DFT results

reaction of H<sub>3</sub>PO<sub>4</sub> with Ti(OH)<sub>3</sub>–OTi(OH)<sub>3</sub> (model compound for TiO<sub>2</sub>) that cleaves the Ti–O linkage in aqueous solution, no additional explicit waters, 1 M etchant, path with the incoming group binding the metal first by ωB97M-V/SMD//B3LYP-D4 (remark: this method missed its lab check; includes the metal's uptake of water; the metal may hold too few waters; forms with a further bridge, which can be much lower, were left out) -> Gibbs energy of the reactant complex relative to the separated reactants (25 °C) -10.6 kJ/mol, Gibbs energy of the first transition state relative to the separated reactants (Ti-O forms, 25 °C) -5.0 kJ/mol, Gibbs energy of the first intermediate relative to the separated reactants (with the bond whole and a new group other than water on the metal, 25 °C) -31.5 kJ/mol, Gibbs energy of the second transition state relative to the separated reactants (Ti-O forms, 25 °C) -23.8 kJ/mol, Gibbs energy of the second intermediate relative to the separated reactants (with the bond whole and a new group other than water on the metal, 25 °C) -39.7 kJ/mol, Gibbs energy of the third transition state relative to the separated reactants (Ti-O breaks, 25 °C) 18.8 kJ/mol
clean copper (100) surface, ordered monolayer of the thiol C6HF5S (R-SH → RS* + ½ H2, R = pentafluorophenyl), molecular coverage 2.63 nm⁻², 1 per periodic cell by optB88-vdW on rev-vdW-DF2 geometries (remark: this kind of calculation missed its lab check; without the metal adatoms that real thiolates bind; such changes were mostly too negative; noisy by about 0.05 eV) -> change in work function on coating 0.29 eV
lone P ad-atom directly on MgO(100), with no layer in between by DFT-PBEsol (remark: not checked against measurements) -> adsorption energy from the free atom (negative if bound) -1.465 eV
amorphous Ga-Zn oxide (Ga:Zn = 2:1), O atom (bonded to 2 Ga and 1 Zn; to 3 Ga without the defect; 3.63 Å from the defect) at interstitial H (charge -1; as a hydroxyl; nearest metals Ga at 2.4 Å, Zn at 2.5 Å, Ga at 2.7 Å, Zn at 2.8 Å and Ga at 2.9 Å) by LAK on r2SCAN geometries (remark: such values missed their lab check; a learned potential made the glass; metals trap two of the electrons; includes a lasting rearrangement of the glass) -> quadrupole coupling C_Q of ¹⁷O 3.03 MHz
inward H transport at the tetragonal MoSi<sub>2</sub>(110) surface terminated by both Mo and Si, 9.3 H atoms per nm² adsorbed (5 per cell), weakest-bound atom only, from its best site no deeper than 2.15 Å to the best site in the 2.15–4.3 Å depth range, remaining H left on the surface, over-the-barrier only by RPBE + harmonic transition-state theory on rescaled rev-vdW-DF2 geometries and vibrations (remark: not checked against measurements) -> log10 of the rate constant in s⁻¹ (200 °C) 6.6, log10 of the rate constant in s⁻¹ (300 °C) 7.7, log10 of the rate constant in s⁻¹ (400 °C) 8.5
OsAl (Pm-3m), Cd diffusion via vacancies, substitutional on the Al site, paired with an Al vacancy, chemical potentials limited by the elemental phases or spontaneous vacancy formation, competing compounds neglected by optB86b-vdW on r2SCAN geometries (remark: the same calculation in r2SCAN missed its lab check; an upper bound; diffusion in real samples may be far faster) -> activation energy of diffusion with equilibrium vacancies (Os-rich) 5.37 eV, activation energy of diffusion with equilibrium vacancies (Al-rich) 6.11 eV
gas-phase dissociation PdMe2(PMe3) → PdMe(PMe3) + CH3 by B2GP-PLYP-D3(BJ)//ωB97X-D3(BJ) (remark: not checked against measurements) -> bond dissociation energy at 0 K 2.15 eV
low-cristobalite SiO<sub>2</sub> (101) facet terminated by single silanols at 4.9/nm², adsorbed product of the step O-H* + Sn(tBu)(NMe2)3 → O-Sn(tBu)(NMe2)2* + HNMe2, surface coverage 0.61 nm⁻² by r2SCAN on r2SCAN+rVV10 geometries (remark: the product may have lower forms) -> shift of the vacuum level by the adsorbate (relative to the adsorbate-free surface) -1.09 eV